Computed values

hexagonal tantalum diboride, (10-11) surface, slab thickness = 8.3 Å; GGA-PBEsol; surface energy σ: 1.92 J/m^2
ordered Cd0.5Zn0.5S (Cm, No. 8), (010) surface, slab thickness = 7.9 Å; PET-MAD-S 1.6 (machine-learned potential); surface energy σ: 0.46 J/m^2
CaZnSbH (R-3m), (11-20) surface, 6.5 Å film; HSE; surface energy σ: 0.53 J/m^2
Cs2TlMnCl6 (Fm-3m, No. 225), (110) surface, slab thickness = 11.2 Å; GGA-PBEsol; surface energy σ: 0.17 J/m^2
Au2Ga2Sn (P6_3/mmc, No. 194), (0001) surface, slab thickness = 6.4 Å; rev-vdW-DF2 (remark: doubtful: it includes the strain energy of another functional's geometry); surface energy σ: 0.78 J/m^2
orthorhombic BeSiN2 (Pna21), (010) surface, 14.4 Å film; r²SCAN; surface energy σ: 2.61 J/m^2
Rb2Te5 (C2/m, No. 12), (001) surface, slab thickness = 15.3 Å; DFT-LDA (remark: doubtful: it includes the strain energy of another functional's geometry); surface energy σ: 0.26 J/m^2
FeCo4Ni8 (C2/m), (100) surface, 11.6 Å film; EAM (force field); surface energy σ: 2.19 J/m^2
CsKZnSn (Ama2, No. 40), (010) surface, slab thickness = 12.3 Å; r2SCAN+SOC (remark: doubtful: it includes the strain energy of another functional's geometry); surface energy σ: 0.41 J/m^2
BiSO3F (P2_1/m, No. 11), (001) surface, slab thickness = 12.9 Å; HSEsol+SOC (remark: doubtful: it includes the strain energy of another functional's geometry); surface energy σ: 0.33 J/m^2
Ni3Ti-type ZrPt3, (0001) surface, slab thickness = 16.2 Å; HSE (remark: doubtful: it includes the strain energy of another functional's geometry); surface energy σ: 2.05 J/m^2
Fe2Sb3 (R-3c, No. 167), (10-11) surface, slab thickness = 5.2 Å; PET-OMat-S (machine-learned potential); surface energy σ: 0.40 J/m^2
IrAsTe (Pca2_1, No. 29), (010) surface, slab thickness = 18.5 Å; r2SCAN+D3(BJ); surface energy σ: 1.23 J/m^2
SrPd2Ge2 (I4/mmm, No. 139), (100) surface, slab thickness = 6.6 Å; r²SCAN; surface energy σ: 0.98 J/m^2
SrLaCu2Sb2 (P-3m1, No. 164), (11-20) surface, slab thickness = 8.8 Å; N12-SX (remark: doubtful: it includes the strain energy of another functional's geometry); surface energy σ: 1.00 J/m^2
Sc3Pt2Ga3 (P-62m, No. 189), (10-10) surface, slab thickness = 18.3 Å; optB88-vdW (remark: doubtful: it includes the strain energy of another functional's geometry); surface energy σ: 1.66 J/m^2
magnesium carbodiimide (I-42d, No. 122), (110) surface, slab thickness = 6.3 Å; HSE; surface energy σ: 0.33 J/m^2
Ti3TaW4 (Cmm2), (100) surface, 7.9 Å film; EAM (force field); surface energy σ: 2.31 J/m^2
Y2InP (R-3m), (11-20) surface, 7.7 Å film; r2SCAN+SOC; surface energy σ: 1.19 J/m^2
RbClF (I4/mmm), (110) surface, 8.4 Å film; rSCAN (remark: doubtful: it includes the strain energy of another functional's geometry); surface energy σ: 0.14 J/m^2
Ag2AuGaF6 (C2/m, No. 12), (010) surface, slab thickness = 4.3 Å; r²SCAN; surface energy σ: 0.38 J/m^2
Cs2MgSnTe4 (I-42m, No. 121), (100) surface, slab thickness = 9.0 Å; HSE; surface energy σ: 0.14 J/m^2
Y2RhSn (P2_1/m, No. 11), (100) surface, slab thickness = 17.4 Å; HSE (remark: doubtful: it includes the strain energy of another functional's geometry); surface energy σ: 1.08 J/m^2
CaPdAs2 (Cmcm, No. 63), (001) surface, slab thickness = 6.9 Å; HSE03 (remark: doubtful: it includes the strain energy of another functional's geometry); surface energy σ: 0.54 J/m^2
YZr4N4 (I4/m, No. 87), (001) surface, slab thickness = 6.8 Å; HISS (remark: doubtful: it includes the strain energy of another functional's geometry); surface energy σ: 1.57 J/m^2
LiCaGaN2 (P2_1/c, No. 14), (010) surface, slab thickness = 6.9 Å; HSE; surface energy σ: 1.36 J/m^2
WMoCr (P4/nmm), (100) surface, 9.1 Å film; MACE-MPA-0 (machine-learned potential); surface energy σ: 3.26 J/m^2
platinum digermanide (Pnnm, No. 58), (110) surface, slab thickness = 16.9 Å; PET-OMat-S (machine-learned potential); surface energy σ: 0.85 J/m^2
Pd2Ni (I4/mmm, No. 139), (100) surface, slab thickness = 4.1 Å; GGA-PBEsol; surface energy σ: 2.13 J/m^2
PtPd2Cu (Cmcm, No. 63), (001) surface, slab thickness = 9.6 Å; r²SCAN; surface energy σ: 1.79 J/m^2
MnPt4Ni5 (P4/m, No. 83), (101) surface, slab thickness = 9.2 Å; vdW-DF-cx (remark: doubtful: it includes the strain energy of another functional's geometry); surface energy σ: 2.97 J/m^2
caesium manganese bromide (P6_3/mmc, No. 194), (10-10) surface, slab thickness = 6.5 Å; PBEsol+SOC (remark: not the ground state; doubtful: it includes the strain energy of another functional's geometry); surface energy σ: 0.09 J/m^2